First-principles data

* polar orthorhombic (Pca21) ZrO2 with Si on 3.12% of the cation sites and uncompensated vacancies on 1.56% of the O sites, stress-free, one quasi-random Zr31SiO63 cell, lowest unconstrained path found for polarization reversal in 32 formula units: r2SCAN+rVV10 (remark: not checked against measurements; may be too low; the saddle is unconfirmed; a path that begins at a vacancy wasn't tried) switching barrier 59.7 meV per formula unit
* Mg-doped wurtzite ZnO with Mg on 8.33% of cation sites, stress-free, one quasi-random Zn44Mg4O48 cell, lowest unconstrained path found for polarization reversal in 48 formula units: DFT (PBEsol) (remark: not checked against measurements) switching barrier 56.4 meV per formula unit
* AlN (wurtzite), In content 8.33% of all cation sites, In in alternate (0001) layers only, stress-free, Al44In4N48 cell, uniform polarization reversal through the layered hexagonal structure: DFT-LDA (remark: not checked against measurements) switching barrier 249.0 meV per formula unit, energy of the reversed state relative to the start, with the dopants left in place 0.0 meV per formula unit, spontaneous polarization (half the charge switched along c) 134.2 μC/cm²
* Lu-doped wurtzite GaN with Lu on 8.33% of cation sites, stress-free, one quasi-random Ga44Lu4N48 cell, lowest unconstrained path found for polarization reversal in 48 formula units: r2SCAN+rVV10 (remark: not checked against measurements) switching barrier 105.4 meV per formula unit
* polar Pca2₁ phase of HfO2 with 3.12 cat.% Lu and 3.12 cat.% Nb, stress-free, one quasi-random Hf30LuNbO64 cell, uniform polarization reversal through the tetragonal structure: DFT-LDA (remark: not checked against measurements) switching barrier 72.9 meV per formula unit, energy of the reversed state relative to the start, with the dopants left in place -0.9 meV per formula unit, spontaneous polarization (half the charge switched along c) 56.9 μC/cm²
* Sc-doped wurtzite GaN with Sc on 12.5% of cation sites, stress-free, one quasi-random Ga42Sc6N48 cell, uniform polarization reversal through the layered hexagonal structure: r2SCAN meta-GGA (remark: not checked against measurements) switching barrier 381.7 meV per formula unit, energy of the reversed state relative to the start, with the dopants left in place 0.7 meV per formula unit
* Ce-doped polar orthorhombic Hf0.25Zr0.75O2 (Pca2₁) with Ce on 3.12% of cation sites, stress-free, one quasi-random Zr24Hf7CeO64 cell, uniform polarization reversal through the tetragonal structure: DFT (PBEsol) (remark: not checked against measurements) switching barrier 42.7 meV per formula unit, energy of the reversed state relative to the start, with the dopants left in place -0.2 meV per formula unit, spontaneous polarization (half the charge switched along c) 53.2 μC/cm²
* polar orthorhombic (Pca21) ZrO2 with Ge on 6.25% of the cation sites, (001) film at +1% biaxial strain, one quasi-random Zr30Ge2O64 cell, uniform polarization reversal with oxygen crossing the cation planes, through Pbcm: DFT (PBEsol) (remark: not checked against measurements) switching barrier 163.1 meV per formula unit, energy of the reversed state relative to the start, with the dopants left in place 0.3 meV per formula unit, spontaneous polarization (half the charge switched along c) 77.9 μC/cm²